compound & symmetry & theory & remark & enthalpy of mixing ΔH$_{mix}$ from the Immm end members Sc$_{3}$In$_{2}$N$_{5}$ and Sc$_{3}$Al$_{2}$N$_{5}$ [meV/atom] \\
\hline
scandium aluminum indium nitride Sc$_{3}$AlInN$_{5}$ & Imm2, #44 & DFT (r2SCAN) & doubtful: it includes the strain energy of another functional's geometry & 40.02 \\